Simulation summary

Be2SeTe in I-42d, (110) surface, 9.5 Å film / PBEsol+D3 / calculated bandgap: 1.75 eV
VTlCs$_{2}$Se$_{4}$ in I-42m, tetragonal / optPBE-vdW / calculated bandgap: 1.62 eV
CdS(101) in P4$_{2}$/mnm, tetragonal, 10.7 Å film / HISS / calculated bandgap: 3.03 eV; vs observed: bulk CdS (P63mc): band gap = 2.4 eV (295 K)
AlInAsSb in P3m1, trigonal / GGA-PBEsol / calculated bandgap: 0.00 eV
Ni$_{3}$P in Cmcm, orthorhombic / HISS / calculated bandgap: 0.00 eV; vs observed: Ni3P (I-4): band gap = 0 eV (a metal, no gap)
Hg$_{2}$CdTe$_{3}$(100) in I-4m2, tetragonal, 6.9 Å film / r2SCAN meta-GGA / calculated bandgap: 1.20 eV
FePt5Zn4 in P4/mmm, (101) surface, 11.1 Å film / HSE12 / calculated bandgap: 0.00 eV
Ti$_{5}$Zr(10-10) in P-62m, hexagonal, 4.4 Å film / DFT-LDA / calculated bandgap: 0.00 eV
Sc$_{5}$SiTe$_{4}$(100) in I4/m, tetragonal, 9.1 Å film / HSE06 hybrid DFT / calculated bandgap: 0.00 eV
V4CuTe8 in F-43m, (001) surface, 10.7 Å film / HSE06 hybrid DFT / calculated bandgap: 0.00 eV
InCuAuPt(100) in I-4m2, tetragonal, 8.0 Å film / r2SCAN meta-GGA / calculated bandgap: 0.00 eV
RhMg$_{2}$Sr in Cmcm, orthorhombic / HSE06 hybrid DFT / calculated bandgap: 0.00 eV
Ag2Cu in P4/nmm, (101) surface, 8.2 Å film / r2SCAN meta-GGA / calculated bandgap: 0.00 eV
AgZnCuY$_{3}$ in I4/mmm, tetragonal / HSEsol / calculated bandgap: 0.00 eV
Mo2VO6 in P42/mnm / r2SCAN meta-GGA / calculated bandgap: 0.00 eV
Rh4Bi3PS4 in R3 / GGA-PBEsol / calculated bandgap: 0.37 eV
W$_{5}$V$_{3}$(110) in P4/mmm, tetragonal, 4.4 Å film / HISS / calculated bandgap: 0.00 eV
MoYN$_{3}$(010) in Ama2, orthorhombic, 14.4 Å film / HSE06 hybrid DFT / calculated bandgap: 2.22 eV
AgBF5 in P4/n / v2-sregTM / calculated bandgap: 0.00 eV
WTi$_{2}$Si$_{2}$, thin (101)-oriented layer, about 11 Å thick (on the ordered crystal's own axes), with Hf for the outermost Ti / SOGGA / calculated bandgap: 0.00 eV
Cu$_{2}$PtFe(110) in P4mm, tetragonal, 9.5 Å film / HSE06 hybrid DFT / calculated bandgap: 0.00 eV
Ti3Ru4Al in I4/mmm, (100) surface, 6.4 Å film / HSE06 hybrid DFT / calculated bandgap: 0.00 eV
GeSiC$_{2}$ in Ama2, orthorhombic / DFT-LDA / calculated bandgap: 0.00 eV
VMg$_{5}$O$_{6}$ in C2/m, monoclinic / HSEsol / calculated bandgap: 2.91 eV